Simulation summary

At the r²SCAN+U level, MgCoP4O12 (C2/c) (600 K) shows a frequency below which heat is carried in 100 nm grains (50%) of 76 cm-1 and a frequency below which heat is carried in 100 nm grains (90%) of 508 cm-1.
According to r2SCAN meta-GGA, YMoN3 (P21/m) (at 600 K) has a lattice thermal conductivity of 7.0 W/(m K), an isotopically pure lattice thermal conductivity of 7.0 W/(m K), a lattice thermal conductivity in 100 nm grains of 4.9 W/(m K), a lattice thermal diffusivity of 2.9 mm²/s, an isochoric heat capacity of 2.45 MJ/(m³ K) and a heat capacity weighted anharmonic linewidth percent of frequency of 3.0.